Calculated properties

## clean Ni(111), ordered monolayer of the carboxylic acid C7H5F9O2 (R-COOH → RCOO* + ½ H2, R = 1H,1H,2H,2H-perfluorohexyl), 2.4 molecules per nm², 1 per cell
rev-vdW-DF2 results
remark: not checked against measurements; uncertain by about 0.2 μB
change in the ferromagnetic slab's spin moment on coating: 0.2 μB per molecule